Computed values

At the HSE06@PBE level, a sheet of monoclinic Ge5P6Si (No. 8) (1-layer) shows a computed smallest direct gap of 2.537 eV. According to HSE06, the rock-salt lead monoselenide(110) surface (t_film = 13.2 Å) has a computed smallest direct gap of 1.491 eV. Experiment gives bulk PbSe (rocksalt, Fm-3m) a smallest direct gap of 0.29 eV (300 K, direct).